DFT results

compound & case & functional & remark & result \\
\hline
clean Mo(110) surface & bis(ethylbenzene)molybdenum adsorbed on a full inhibitor layer of ethanol (bound by EtOH → C2H5O* + ½ H2; 5.9 per nm²), less one molecule per cell,, in-plane cell area 1.54 nm², pressure of the gas 10 Pa & transition-state theory on rev-vdW-DF2//r2SCAN+rVV10 & not checked against measurements; the reference layer relaxed to a lower form; with estimated vibrations & common logarithm of the fraction of sites occupied by the intact molecule at equilibrium at 250 °C, disregarding reactions -9.3 \\
a-HfO$_2$ with a surface OH coverage of 6.7 per nm² & FC6H4NH2 adsorbed, in-plane cell area 1.19 nm², pressure of the gas 10 Pa & transition-state theory on rev-vdW-DF2//r2SCAN+rVV10 & not checked against measurements; one patch of a glass that a learned potential made & common logarithm of the fraction of sites occupied by the intact molecule at equilibrium at 250 °C, disregarding reactions -3.8 \\
clean Ru(0001) surface & tetrakis(dimethylamido)hafnium adsorbed on a full inhibitor layer of pivalic acid (bound by tBuCOOH → C5H9O2* + ½ H2; 3.8 per nm²), less one molecule per cell,, in-plane cell area 1.57 nm², pressure of the gas 10 Pa & transition-state theory on rev-vdW-DF2//r2SCAN+rVV10 & not checked against measurements; with estimated vibrations & common logarithm of the fraction of sites occupied by the intact molecule at equilibrium at 250 °C, disregarding reactions -8.0 \\
clean (100)-oriented TiN surface & tricarbonyl(trimethylenemethane)ruthenium adsorbed on a full inhibitor layer of butanal (bound by butanal → C4H7O* + ½ H2; 5.6 per nm²), in-plane cell area 1.78 nm², pressure of the gas 10 Pa & transition-state theory on optB88-vdW//r2SCAN+rVV10 & not checked against measurements; its electronic state is in doubt; with estimated vibrations & common logarithm of the fraction of sites occupied by the intact molecule at equilibrium at 250 °C, disregarding reactions -8.2 \\
buckled-dimer p(2×2) phase of the clean (100) face of germanium & Ge2H6 adsorbed, in-plane cell area 1.28 nm², pressure of the gas 10 Pa & transition-state theory on optB88-vdW//r2SCAN+rVV10 & not checked against measurements & common logarithm of the fraction of sites occupied by the intact molecule at equilibrium at 250 °C, disregarding reactions -6.8 \\
methylated a-SiO$_2$ (SiOCH model) with 2.8 Si-CH$_3$ and 1.4 OH per nm² & tris(dimethylamino)silane adsorbed, in-plane cell area 1.45 nm², pressure of the gas 10 Pa & transition-state theory on ωB97M-V//r2SCAN+rVV10 & not checked against measurements; one patch of a glass that a learned potential made; the slab may have a lower form & common logarithm of the fraction of sites occupied by the intact molecule at equilibrium at 250 °C, disregarding reactions -6.8 \\
clean W(110) surface & Mo(CO)6 adsorbed on a full inhibitor layer of butylphosphonic acid (bound by BuPO3H2 → PC4H10O3* + ½ H2; 5.4 per nm²), less one molecule per cell,, in-plane cell area 1.48 nm², pressure of the gas 10 Pa & transition-state theory on r2SCAN+rVV10 & not checked against measurements; the reference layer relaxed to a lower form; with estimated vibrations & common logarithm of the fraction of sites occupied by the intact molecule at equilibrium at 250 °C, disregarding reactions -8.2 \\
amorphous TiO2 with 4.1 OH per nm² & MoCl5 adsorbed on a full inhibitor layer of butanethiol (bound by BuSH + OH* → C4H9S* + H2O; 2.7 per nm²), 1.46 nm² cell, gas at 10 Pa & transition-state theory on rev-vdW-DF2//r2SCAN+rVV10 & not checked against measurements; one patch of a glass that a learned potential made; with estimated vibrations & common logarithm of the fraction of sites occupied by the intact molecule at equilibrium at 400 °C, disregarding reactions -4.3 \\
bare Rh(111) & HfCl4 adsorbed, 0.99 nm² cell, gas at 10 Pa & transition-state theory on r2SCAN+rVV10 & r2SCAN+rVV10's magnetism here may be an artefact & common logarithm of the fraction of sites occupied by the intact molecule at equilibrium at 250 °C, disregarding reactions 0.0 \\
buckled-dimer p(2×2) phase of the clean (100) face of silicon & GeCl4 adsorbed, in-plane cell area 1.18 nm², pressure of the gas 10 Pa & transition-state theory on r2SCAN+rVV10 & a lower, reacted state exists & common logarithm of the fraction of sites occupied by the intact molecule at equilibrium at 250 °C, disregarding reactions -8.2 \\
clean Cu(111) surface & H2O adsorbed on a full inhibitor layer of trichloro(propyl)silane (bound by Si(nPr)Cl3 → SiC3H7Cl2* + Cl*; 2.0 per nm²), in-plane cell area 1.48 nm², pressure of the gas 10 Pa & transition-state theory on optB88-vdW//r2SCAN+rVV10 & r2SCAN+rVV10 missed its lab check on layers' densities and losses; includes a rearrangement of the surface & common logarithm of the fraction of sites occupied by the intact molecule at equilibrium at 250 °C, disregarding reactions -8.9 \\
a-Si$_3$N$_4$ slab terminated by NH$_2$ (4.3 nm⁻²) and NH (4.3 nm⁻²) & HfCl4 adsorbed on a full inhibitor layer of trichloro(propyl)silane (bound by Si(nPr)Cl3 + H* → SiC3H7Cl2* + HCl; 2.6 per nm²), in-plane cell area 1.16 nm², pressure of the gas 10 Pa & transition-state theory on HSE06-D3(BJ)//r2SCAN+rVV10 & not checked against measurements; one patch of a glass that a learned potential made; the slab has a lower form; with estimated vibrations & common logarithm of the fraction of sites occupied by the intact molecule at equilibrium at 250 °C, disregarding reactions -7.3 \\